Computed values

AgLa₃ (space group P4/mmm, #123) by r2SCAN → real part of the dielectric function at 633 nm -13, Im(ε) at 633 nm 19
ordered Ba₀.₇₅Sr₀.₂₅SnO₃ (space group Pmmm, #47) by r2SCAN → energy separation ΔE to the next valence band 0.00 eV
CdLiCs₂F₆ (space group Fm-3m, #225) by r2SCAN → Cd magnetic moment 0.17 μ_B, F magnetic moment 0.14 μ_B
C₁₆H₁₁NO₂ (space group P-1, #2) by r2SCAN+rVV10 → computed VBM–CBM gap 2.15 eV